- tetragonal In2CdF4 (space group I4/mmm): LDA (VWN) electron effective mass m* 0.31 m₀
- trigonal Al2WO6 (space group P-31m): r2SCAN electron effective mass m* 1.72 m₀
- rhombohedral BiSc3S2Te4 (space group R3m): TASK electron effective mass m* 0.96 m₀
- Cu2BeSiS3Se (space group Cm): r2SCAN+SOC electron effective mass m* 0.42 m₀
- Li2CrOBr5 (space group Cm): vdW-DF-cx (remark: doubtful) electron effective mass m* 3.08 m₀
- trigonal CaAl2C2 (space group P-3m1): PBEsol electron effective mass m* 0.38 m₀
- cubic VIrGe (space group F-43m): HSE06 electron effective mass m* 0.45 m₀
- rhombohedral BaSnTe2 (space group R-3m): mBEEF electron effective mass m* 0.25 m₀
- monoclinic Sr2BaPbTe4 (space group P2/m): HLE16 (remark: doubtful) electron effective mass m* 0.39 m₀
- monoclinic BiSbNb2O8 (space group Cm): optB86b-vdW electron effective mass m* 1.00 m₀
- hexagonal Tl3CO3F (space group P63/m): r2SCAN electron effective mass m* 0.82 m₀
- monoclinic H2Ba2SOI2 (space group Cm): r2SCAN+rVV10 electron effective mass m* 0.79 m₀
- orthorhombic CdMg4Se4Te (space group Imm2): r2SCAN electron effective mass m* 0.20 m₀
- monoclinic Cu2Sc2SO3 (space group Cm): PBEsol electron effective mass m* 0.88 m₀
- rhombohedral Ag2CaPbBr6 (space group R3): LDA electron effective mass m* 0.83 m₀
- rhombohedral KSnSb (space group R3m): mBEEF electron effective mass m* 0.08 m₀
- orthorhombic CdMnS2 (space group Pmm2): AK13 (remark: not the ground state) electron effective mass m* 0.26 m₀
- NaSr2TlCl6 (space group R3): PBEsol electron effective mass m* 1.00 m₀
- monoclinic NaAl2S3I (space group Cm): LDA electron effective mass m* 0.33 m₀
- rhombohedral BaLaNO (space group R3m): PBEsol+D4 electron effective mass m* 0.77 m₀
- tetragonal ordered ZnSe0.4Te0.6 (space group I-4m2): MVS electron effective mass m* 0.21 m₀
- monoclinic Mg2Al3InO8 (space group Cm): HSE06 electron effective mass m* 0.43 m₀
- monoclinic Hg2Zn4TeSSe4 (space group C2): r2SCAN+D4+SOC electron effective mass m* 0.08 m₀
- monoclinic La5Lu3O12 (space group Pm): PBEsol electron effective mass m* 0.78 m₀
- monoclinic K4Pt2S2TeSe (space group Cm): HSE06 (remark: doubtful) electron effective mass m* 0.51 m₀
- tetragonal CuAl3Sb2Te2 (space group P-4m2): HSE06 (remark: doubtful) electron effective mass m* 0.21 m₀
- rhombohedral ZnAlPS (space group R3m): PBEsol electron effective mass m* 0.20 m₀
- tetragonal MgAgAuGeS4 (space group I-4): PBEsol+D3(BJ) electron effective mass m* 0.14 m₀
- cubic LiLuC (space group F-43m): PBEsol electron effective mass m* 0.76 m₀
- trigonal Na6OS2 (space group P-3m1): PBEsol electron effective mass m* 0.25 m₀
- monoclinic In2AlGaP2Sb2 (space group Cm): PBEsol (remark: doubtful: the gap is so narrow that the bands may be inverted) electron effective mass m* 0.04 m₀
- trigonal Ba3Zr2PbO9 (space group P-3m1): PBEsol electron effective mass m* 0.64 m₀